DFT-r2SCAN run on Sr2RhO5 [Pnma] finished: electron band mass = 5.80 m_e
DFT-r2SCAN run on Zr3TiZn8 [R3m] finished: ρλ product along the least favorable axis = 18.4 ×10⁻¹⁶ Ω m², transport spin polarization = 1 %
DFT-r2SCAN run on V2IrB2 [Pnnm] finished: ρλ product along the least favorable axis = 20.5 ×10⁻¹⁶ Ω m²
DFT-r2SCAN run on IrSi2 [Cmce] finished: N(EF) with SOC = 0.19 per eV per atom, cohesive energy per atom with spin-orbit coupling (SOC) = 5.74 eV per atom
DFT-r2SCAN run on Co3MnS4 [P-43m] finished: average net Bader charge per Co atom = 0.83 e, average net Bader charge per Mn atom = 1.02 e, average net Bader charge per S atom = -0.88 e
DFT-HSE06 run on C12H8Cl2N4Ni [P21/c] finished: calculated Eg^dir = 3.58 eV
r2SCAN+rVV10 shifted to the HSE06 gap run on HgIn2Se4 [I-4] finished: calculated absorption onset relative to the band gap = 0.04 eV, threshold energy for direct absorption of 10 per micrometer = 2.73 eV, α_direct at λ = 589 nm = 5.8 per μm, ideal solar cell efficiency for a 0.5 μm thick absorber with direct absorption only = 30.5 %
r2SCAN+rVV10 shifted to the HSE06 gap run on C12H12CdCl2N4 [P-1] finished: threshold energy for direct absorption of 1 per micrometer = 4.60 eV, calculated absorption onset relative to the band gap = 0.10 eV, threshold energy for direct absorption of 10 per micrometer = 4.72 eV, α_direct at λ = 589 nm = 0.00 per μm, ideal solar cell efficiency for a 0.5 μm thick absorber with direct absorption only = 0.0 %
DFT-HSE06 run on PtInSb [P4/nmm] finished: calculated bandgap energy = 0.00 eV
DFT-r2SCAN run on Hf5TiFe6 [Immm] finished: dNN(Hf–Fe) = 2.64 Å, dNN(Ti–Fe) = 2.65 Å
DFT-r2SCAN run on NdRhSi2 [Cmcm] finished: ΔHf = -0.99 eV per atom
DFT-HSE06 run on Cs4NaCr3Br12 [Im-3m] finished: calculated bandgap energy = 0.00 eV
DFT-r2SCAN run on SrNiRhCu [R3m] finished: absorption cross section per unit volume of a small sphere in water from 400 to 700 nm = 15 μm²/μm³, absorption cross section per unit volume of a small sphere in water from 700 to 1350 nm = 4.3 μm²/μm³
DFT-r2SCAN run on IrAsSe [P213] finished: dNN(As–Se) = 2.44 Å, dNN(Ir–As) = 2.46 Å
DFT-r2SCAN run on K2NaMgF6 [Fm-3m] finished: CIE L* = 4, a* coordinate in CIELAB color space = 0.00, b* = -11, chroma C* = 11
r2SCAN+rVV10 run on Cs4VTe4 [P42/nmc] finished: ΔHf = -1.05 eV per atom